Computed values

Task: estimate the HSE06 ΔSCF on r2SCAN+rVV10 geometries result for a surface Zr atom (bonded to 6 O, and to O of the adsorbate; 1.3 Å below the adsorbate-free surface's top heavy atom) beside reacted SOCl2 (split into OS (on O and Zr), HCl (with H from the slab, on Zr) and Cl (on Zr)) on hydroxylated monoclinic ZrO2 (-111) facet with 4.5 μ-OH groups per nm² (surface coverage 0.75 nm⁻²) (remark: its lab check passed, but had no case like this; its calibration, in a metal, may not carry over; other products may be lower; less sure for a transition metal in a compound).
Answer: BE(Zr 3d5/2) relative to E_vac of the surface prior to adsorption (single-line experimental calibration) 186.50 eV

Q: What does r2SCAN ΔSCF on r2SCAN+rVV10 geometries give for a Zr atom (in C6H18N3Zr; bonded to 3 N, and to 2 Ge of the surface) of the adsorbed product of the step Zr(NMe2)4 → Zr(NMe2)3* + NMe2* on bare Ge(100), with buckled dimers (p(2×2)) (coverage 0.78 per nm²) (remark: its lab check passed, but had no case like this; its calibration, in a metal, may not carry over; the product may have lower forms; less sure, as electrons probably drifted into a level that the hole pulls down; less sure for a transition metal in a compound)?
A: The BE(Zr 3d5/2) relative to E_vac of the surface prior to adsorption (single-line experimental calibration) is 185.40 eV.